α-cristobalite SiO$_2$(101) with a single-silanol density of 4.9 nm⁻², cell's unreacted O-H bonds (5, held in place) around the step O-H* + Si(nPr)Cl3 → O-SiCl3* + C3H8, 1.6 nm² cell
functional: PBEsol Born charges
remark: not checked against measurements; the product may have lower forms; rough, from few k-points
total IR int. of their str. modes (after step, out-of-plane E-field): 37 km/mol

NbRh (Pmma), (001) top surface, current along [010], single crystal with fully diffuse surfaces
functional: PBEsol + a Boltzmann size-effect model
remark: not checked against measurements; its bulk resistivity comes from a calculation that missed its lab check; the lattice has imaginary phonons at 295 K in one or more functionals
ρ(295 K) of a square wire, w = h = 5 nm: 41.0 μΩ-cm
ρ(295 K) of a square wire, w = h = 10 nm: 36.3 μΩ-cm
ρ(295 K) of a square wire, w = h = 20 nm: 33.8 μΩ-cm

NF$_3$ on an unpassivated Si$_{0.5}$Ge$_{0.5}$(100) film surface, buckled dimers, primitive (2×2) reconstruction, coverage 0.82 per nm², reacted: split into NF (on Ge and Si), F (on Si) and F (on Ge), 2 F-N bonds opened
functional: ωB97M-V//r2SCAN+rVV10
remark: the same calculation in r2SCAN+rVV10 missed its lab check; one random arrangement of the alloy; other products may be lower
energy of reactive adsorption from the gas phase, negative for exothermic adsorption: -8.14 eV

mixed H/Br-terminated Si(111), made from the one-H-per-top-Si-atom surface by replacing 0.9 H per nm² with Br, 1.15 nm² cell
functional: r2SCAN+rVV10
remark: this method missed its lab check on level shifts
slab VBM vs. vacuum: -5.12 eV
LUMO level of the slab relative to vacuum: -3.83 eV

Mg–Hg pair (neutral atoms, isolated), lowest electronic state found, spin-unrestricted
functional: scalar-relativistic r2SCAN
⟨S**2⟩ at r = 1.2 Å: 2.01
⟨S**2⟩ at r = 1.3 Å: 2.01
⟨S**2⟩ at r = 1.4 Å: 2.01
⟨S**2⟩ at r = 1.5 Å: 2.01
⟨S**2⟩ at r = 1.6 Å: 0.00
⟨S**2⟩ at r = 1.8 Å: 0.00

substitutional O at the Ni site 1.4 Å below the Al-terminated NiAl(100) surface, O relaxes off the site
functional: rev-vdW-DF2
remark: this method missed its lab check on pure metals
E$_{segr}$ from a like site at 4.3 Å depth to this site (negative if exothermic): -2.09 eV

gas-phase dissociation C5F10O⁻ → (CF3)2CFCO⁻ (as loosely held pieces) + CF3, parent molecule: perfluoro(3-methyl-2-butanone)
functional: ωB97M-V//ωB97X-D3(BJ)
remark: not checked against measurements
energy change on dissociation at 0 K: 2.40 eV

4H-carborundum (P6$_3$mc), oxygen–oxygen defect pair (O$_\text{C}$–O$_\text{i}$), 4H polytype, charge +2, Cs symmetry, atom: the defect's O nearest to C, with 1 C and 1 Si as neighbours
functional: r2SCAN
C–O–Si bond angle: 121 °